DFT results

## Sc4RuAl [C2/c]
r²SCAN results
hyperbolic bandwidth: 0.00 eV
average interband contribution to Im(ε) in the 800–2500 nm range: 38

## Na2NiZr(P2O7)2 [P1]
r2SCAN+U results
P–O nearest-neighbor distance: 1.47 Å
Ni–O nearest-neighbor distance: 2.02 Å
Zr–O nearest-neighbor distance: 2.04 Å
Na–O nearest-neighbor distance: 2.19 Å

## AgCu2VSe4 [P-42m, no. 111]
r2SCAN+SOC results
valence-band spin splitting: 0.00 meV
spin splitting of the conduction band: 0.00 meV

## W8Mn [I4/mmm, no. 139]
r²SCAN results
reflectance at 450 nm: 54 %
reflectance at 550 nm: 53 %
reflectance at 633 nm: 58 %
reflectance at 650 nm: 59 %

## ScTlPo2 [R-3m]
r2SCAN+rVV10 results
ε2 at 3 eV excluding the intraband (Drude) term: 21
ε2 at 5 eV excluding the intraband (Drude) term: 6.0

## NbV3Te8 [Cm, no. 8]
r2SCAN+rVV10 results
remark: metallic, and in good metals electrons carry most of the heat
bulk modulus divided by modulus of rigidity: 1.91
longitudinal sound velocity vL: 2.81 km/s
transverse elastic wave velocity vt: 1.56 km/s
average acoustic velocity: 1.74 km/s
Debye temperature θD: 173 K
minimum phonon thermal conductivity: 0.37 W m⁻¹ K⁻¹

## BaSr2In3 [P4/mmm]
r²SCAN results
average Bader volume of Ba: 30.9 Å3
average Bader volume of Sr: 22.0 Å3
average Bader volume of In: 45.2 Å3

## PdS2O6F2 [P-3, no. 147]
r2SCAN+rVV10 results
atomic volume: 13.5 Å³ per atom

## Ag4GaSn [Imma, no. 74]
r²SCAN results
hyperbolic bandwidth: 0.00 eV
average interband contribution to Im(ε) in the 800–2500 nm range: 50

## ScZr2Ru [Immm, no. 71]
r²SCAN results
optical absorption per unit volume of a small spherical particle in water between 400 and 700 nm: 13 μm²/μm³
optical absorption per unit volume of a small spherical particle in water between 700 and 1350 nm: 4.8 μm²/μm³

## NiSn4 [P4/mmm]
r²SCAN results
calculated VBM–CBM gap: 0.00 eV

## Hf3Fe4Ge2Si2 [Immm]
r²SCAN results
plasma frequency: 1.91 eV
rms Fermi velocity ⟨v_F²⟩^(1/2): 2.06 ×10⁵ m/s
ρ0 × λ: 29.6 ×10⁻¹⁶ Ω m²
minimum plasma frequency: 1.67 eV
highest plasma frequency ωp in any direction: 2.07 eV
ρλ along the most favorable axis: 26.1 ×10⁻¹⁶ Ω m²

## Ag2GeTe3 [Cc, no. 9]
r2SCAN+rVV10 results
electron effective mass m*: 0.09 m_0

## LiTa3Ir4Sb4 [I-42m, no. 121]
r²SCAN results
average Bader volume of Li: 3.5 Å3
average Bader volume of Ta: 14.8 Å3
average Bader volume of Ir: 24.3 Å3
average Bader volume of Sb: 23.0 Å3

## KNa(OH)2 [I4/mcm, no. 140]
r²SCAN results
electron effective mass m*: 0.48 m_0

## C14H24Cu2O18 [P-1, no. 2]
r2SCAN+rVV10 results
saturation magnetisation μ_0M_s: 0.045 T

## SrGa2Ge2 [Pnma, no. 62]
r²SCAN results
Sr 4d contribution to N(EF) in states per eV per Sr atom: 0.056
Ga 4s contribution to N(EF) in states per eV per Ga atom: 0.036
Ga 4p contribution to N(EF) in states per eV per Ga atom: 0.066
Ge 4s contribution to N(EF) in states per eV per Ge atom: 0.021
Ge 4p contribution to N(EF) in states per eV per Ge atom: 0.17

## Sr3In2Si2 [Immm, no. 71]
r²SCAN results
optical absorption per unit volume of a small spherical particle in water between 400 and 700 nm: 12 μm²/μm³
optical absorption per unit volume of a small spherical particle in water between 700 and 1350 nm: 5.3 μm²/μm³

## Y6BS5 [C2/m]
r²SCAN results
Y 4d orbital occupancy per atom: 2.1
B 2p orbital occupancy per atom: 2.7
DOS-weighted average of E − EF over occupied B 2p states: -1.60 eV
S 3p orbital occupancy per atom: 4.7
DOS-weighted average of E − EF over occupied S 3p states: -5.22 eV

## MnVSb2O8 [Cmmm]
r2SCAN+U shifted to the HSE06 gap results
calculated absorption edge offset above Eg: 0.19 eV
direct-transition absorption onset at α = 10 × 10⁴ cm⁻¹: 4.37 eV
direct contribution to the absorption coefficient at 589 nm: 0.00 per μm
theoretical maximum power conversion efficiency of a 0.5 μm thick solar cell from direct absorption: 8.1 %

## PbCd6O8 [Fm-3m]
HSE06 results
calculated direct band gap: 1.28 eV
calculated fundamental gap including spin–orbit effects: 1.27 eV
calculated minimum vertical band gap in the presence of SOC: 1.27 eV

## YFePoO6 [P-31c, no. 163]
r2SCAN+U results
main component Vzz of the EFG tensor at Y: -1.51 ×10²¹ V/m²
electric field gradient asymmetry η at the yttrium nucleus: 0.00
main component Vzz of the EFG tensor at Fe: 1.82 ×10²¹ V/m²
electric field gradient asymmetry η at the iron nucleus: 0.00
main component Vzz of the EFG tensor at Po: 6.81 ×10²¹ V/m²
electric field gradient asymmetry η at the polonium nucleus: 0.00

## SrC2O4·H2O [P-1, no. 2]
r²SCAN results
elastic stiffness constant C11: 96.9 GPa
elastic stiffness constant C12: 45.1 GPa
elastic stiffness constant C13: 28.4 GPa
elastic stiffness constant C22: 77.5 GPa
elastic stiffness constant C23: 13.3 GPa
elastic stiffness constant C33: 63.8 GPa

## Tl3O(OH) [C2/m, no. 12]
r2SCAN+SOC results
valence-band spin splitting: 0.00 meV
spin-splitting coefficient αVB: 0.00 eV Å
spin splitting of the conduction band: 0.00 meV
linear spin-splitting coefficient of the conduction band: 0.00 eV Å